Simulation summary

r2SCAN predicts that Ag4Pt5 (space group I4/mmm) has a ΔH_f of 0.02 eV/atom. PBEsol predicts that La2Rh2Zn (space group C2/c, No. 15) has a ΔH_f of -0.64 eV/atom. WC gives Zr3NbN3 (space group Cmcm, No. 63) (remark: doubtful: it includes the strain energy of another functional's geometry) a ΔH_f of -1.61 eV/atom. HSE06+D3(BJ) predicts that SnSTe (space group Pmc21, No. 26) (remark: doubtful: it includes the strain energy of another functional's geometry) has a ΔH_f of -0.31 eV/atom. r2SCAN+rVV10 predicts that VMn3Te8 (space group R-3m) has a ΔH_f of -0.43 eV/atom. HSE06 gives HfTa4C5 (space group I4/m, No. 87) (remark: doubtful: it includes the strain energy of another functional's geometry) a ΔH_f of -0.83 eV/atom. r2SCAN gives Pt4Ag2Se3S3 (space group P3m1, No. 156) a ΔH_f of -0.40 eV/atom. r2SCAN+SOC gives SrLaGa2 (space group P21/m, No. 11) (remark: doubtful: it includes the strain energy of another functional's geometry) a ΔH_f of -0.60 eV/atom. PET-OMat-S (machine-learned potential) predicts that AlIn3Ga2Te6 (space group Cm, No. 8) has a ΔH_f of -0.26 eV/atom. PET-OMat-S (machine-learned potential) predicts that NiGe (space group P4/nmm, No. 129) has a ΔH_f of -0.21 eV/atom. HSE06 gives Ta5Rh (space group Cmmm, No. 65) (remark: doubtful: it includes the strain energy of another functional's geometry) a ΔH_f of -0.26 eV/atom. PBEsol gives AgIn4 (space group I4/m, No. 87) a ΔH_f of 0.04 eV/atom. HSE06 gives K4Pt2TeSe3 (space group Cm, No. 8) a ΔH_f of -1.03 eV/atom. r2SCAN predicts that ordered In0.6Al0.4P (space group C2/m, No. 12) has a ΔH_f of -0.19 eV/atom. HSE06 predicts that Sn6PbGeSi4 (space group C222, No. 21) (remark: doubtful: it includes the strain energy of another functional's geometry) has a ΔH_f of 0.16 eV/atom. rev-vdW-DF2 predicts that Ga3AlP2Sb2 (space group Pmm2) has a ΔH_f of -0.23 eV/atom.